{"compound": "tetragonal WB", "system": "species: O2", "method": "DFT-r2SCAN", "energy liberated on incorporation of O2 [eV per molecule]": 7.52, "gravimetric O2 uptake in the first step [%]": 6.2}
{"compound": "HfNb2Mo", "space_group": "F-43m", "method": "DFT-r2SCAN", "average volume per atom [Å³/atom]": 18.1}
{"compound": "NaBi5Ta4O18 (sodium bismuth tantalum oxide)", "space_group": "Cm, No. 8", "method": "r2SCAN+rVV10", "D_calc [g/cm³]": 9.32, "energy above the convex hull of competing phases [meV per atom]": -5, "atomization energy per atom [eV atom⁻¹]": 5.85}
{"compound": "LaCo2Ge2", "space_group": "I4/mmm", "system": "(116) surface", "method": "DFT-r2SCAN", "E_surf [J/m2]": 1.26}
{"compound": "Ca3Pd2", "space_group": "R-3", "method": "BEEF-vdW", "enthalpy of formation [eV atom⁻¹]": -0.66}
{"compound": "Nd4ZnTe3 (neodymium zinc telluride)", "space_group": "Pm-3m, No. 221", "method": "r2SCAN+rVV10", "remark": "4f moments left out", "net magnetization [μB per atom]": 0.00}
{"compound": "zinc blende InP", "system": "nickel in an interstitial position", "method": "r2SCAN+rVV10", "binding energy Eb of one inserted Ni atom [eV]": -1.37, "ΔV_rel(Ni_i) [Å^3]": 3.1, "ΔM_tot of the cell on adding one Ni atom [μ_B]": 0.00}
{"compound": "intermetallic LiSc2Rh3", "space_group": "P-3m1, No. 164", "method": "DFT-r2SCAN", "remark": "43% if the elements aren't told apart", "proportion of the equilibrium particle surface occupied by the dominant facet type [%]": 22}
{"compound": "corundum-type Mg4Ta2O9", "space_group": "P-3c1", "system": "(0001) surface", "method": "DFT-r2SCAN", "E_surf [J/m2]": 1.23}
{"compound": "scheelite-type CaMoO4", "space_group": "I41/a", "method": "the study of doping limits (r2SCAN, against HSE06's band edges)", "EF − EV at the p-type doping limit [eV]": 1.24, "n-type doping limit below the CBM [eV]": -0.37}
{"compound": "intermetallic Mg2Ag6Ga3 (011)", "space_group": "P-1, No. 2", "method": "DFT-r2SCAN", "WF [eV]": 4.02}
{"compound": "Mg6Se5S", "space_group": "C2/m", "method": "DFT-HSE06", "average volume per atom [Å³/atom]": 19.9}